## amorphous Ni62Pd31Si7
r2SCAN meta-GGA results
remark: a learned potential made the glass
density ρ: 9.735 g/cm³
⟨CN⟩: 12.2
bond length averaged over all bonds: 2.566 Å

## Te-Si-S-Ge glass (28 at.% Si, 22 at.% S and 5 at.% Ge, balance Te)
r2SCAN meta-GGA results
remark: a learned potential made the glass
static k value: 9.66

## a-B2O3-SiO2 (36.1 mol% B2O3, balance SiO2)
r²SCAN+rVV10 results
remark: a learned potential made the glass
density ρ: 2.037 g/cm³
Young's modulus (Y): 37.2 GPa
average cation coordination: 3.46
bond length averaged over all bonds: 1.503 Å
E_form: -2.75 eV atom⁻¹

## Te-Se-Ge glass (28 at.% Se and 21 at.% Ge, balance Te)
r²SCAN with HSE06's shift results
remark: a learned potential made the glass; this method failed a lab check: Tauc gap, between like materials
calculated E_Tauc: 0.880 eV

## amorphous Y88Al12 oxynitride with 48% N
r²SCAN+rVV10 results
remark: a learned potential made the glass
density ρ: 4.879 g/cm³
Young's modulus (Y): 107 GPa
average cation coordination: 5.25
bond length averaged over all bonds: 2.273 Å
E_form: -2.64 eV atom⁻¹

## Si0.822C0.178:H glass (27 at.% H, mass density 1.908 g cm⁻³)
r²SCAN with HSE06's shift results
remark: a learned potential made the glass; this method failed a lab check: refractive index
n (λ = 633 nm): 3.498

## Hf37.8O35.5N26.7 glass
r²SCAN+rVV10 results
remark: a learned potential made the glass
density ρ: 10.02 g/cm³
Young's modulus (Y): 160 GPa
average cation coordination: 5.94
bond length averaged over all bonds: 2.132 Å
E_form: -2.83 eV atom⁻¹

## Zr31Al6.8O42.3N19.9 glass
r²SCAN+rVV10 results
remark: a learned potential made the glass
density ρ: 5.193 g/cm³
Young's modulus (Y): 146 GPa
average cation coordination: 5.75
bond length averaged over all bonds: 2.108 Å
E_form: -2.90 eV atom⁻¹

## amorphous Al52B25Si23 oxide
r²SCAN+rVV10 results
remark: a learned potential made the glass
density ρ: 2.524 g/cm³
Young's modulus (Y): 88.3 GPa
average cation coordination: 4.00
bond length averaged over all bonds: 1.674 Å
E_form: -2.94 eV atom⁻¹

## amorphous La53Nb33Ti14 oxide
r²SCAN+rVV10 results
remark: a learned potential made the glass
density ρ: 5.419 g/cm³
Young's modulus (Y): 80.0 GPa
average cation coordination: 6.48
bond length averaged over all bonds: 2.285 Å
E_form: -3.44 eV atom⁻¹

## amorphous Zn37In34Ga29 oxide
r2SCAN meta-GGA results
remark: a learned potential made the glass
static k value: 13.7

## Si25.9Y8.4Ca5.6O40.9N19.3 glass
r2SCAN meta-GGA results
remark: a learned potential made the glass
static k value: 10.7

## Si33.5Al8.4O15.1N43 glass
r2SCAN meta-GGA results
remark: a learned potential made the glass
static k value: 7.88

## (Zr0.63Si0.29Hf0.08)O2 glass
r2SCAN meta-GGA results
remark: a learned potential made the glass
static k value: 15.7

## tantalum zirconium hafnium oxide glass (Ta0.38Zr0.32Hf0.3O2.19)
r²SCAN with HSE06's shift results
remark: a learned potential made the glass
calculated E_Tauc: 4.85 eV
n (λ = 633 nm): 2.147

## amorphous Al67La24Ti9 oxide
r²SCAN+rVV10 results
remark: a learned potential made the glass
density ρ: 4.162 g/cm³
Young's modulus (Y): 112 GPa
average cation coordination: 5.22
bond length averaged over all bonds: 2.061 Å
E_form: -3.39 eV atom⁻¹

## amorphous Al68Si32 oxide
r²SCAN+rVV10 results
remark: a learned potential made the glass
density ρ: 2.846 g/cm³
Young's modulus (Y): 118 GPa
average cation coordination: 4.35
bond length averaged over all bonds: 1.754 Å
E_form: -3.09 eV atom⁻¹

## Ti-doped SiO2 glass (22 cation % Ti)
r²SCAN with HSE06's shift results
remark: a learned potential made the glass
calculated E_Tauc: 4.87 eV
n (λ = 633 nm): 1.607

## Hf24.9Zr6.3Al4.3Y3.9O32.1N28.5 glass
r²SCAN+rVV10 results
remark: a learned potential made the glass
density ρ: 8.166 g/cm³
Young's modulus (Y): 147 GPa
average cation coordination: 5.67
bond length averaged over all bonds: 2.138 Å
E_form: -2.69 eV atom⁻¹

## tin silicon indium oxide glass (Sn0.52Si0.27In0.21O1.895)
r²SCAN with HSE06's shift results
remark: a learned potential made the glass
n (λ = 633 nm): 1.907

## amorphous Sb45Te55
r²SCAN with HSE06's shift results
remark: a learned potential made the glass
n (λ = 1550 nm): 5.075

## yttrium hafnium oxide glass (Y0.54Hf0.46O1.73)
r2SCAN meta-GGA results
remark: a learned potential made the glass
static k value: 19.4

## (Zr0.46Hf0.27Ti0.27)O2 glass
r2SCAN meta-GGA results
remark: a learned potential made the glass
static k value: 22.4

## Hf22.9Al10.5Ba6.8O42.4N17.3 glass
r²SCAN+rVV10 results
remark: a learned potential made the glass
density ρ: 7.300 g/cm³
Young's modulus (Y): 110 GPa
average cation coordination: 5.53
bond length averaged over all bonds: 2.211 Å
E_form: -2.90 eV atom⁻¹